Simulation summary

At the r²SCAN level, InSbTe3 in R3m (gap: own, wavelength: 589, thickness: 500) shows a calculated offset of the absorption edge above Eg of 0.73 eV, a calculated Kane energy EP of the lowest direct interband transition of 1.18 eV, a real refractive index (589 nm) of 4.47 and a birefringence Δn at 589 nm of 0.279.
At the an independent-particle absorption spectrum (r2SCAN, shifted to HSE06's gap) level, B1 magnesium sulfide shows a calculated offset of the absorption edge above Eg of 1.05 eV, a birefringence Δn at 589 nm of 0.000 and a real refractive index (589 nm) of 2.32. Measurements on it find a refractive index of 2.272 (halite type, at 589 nm).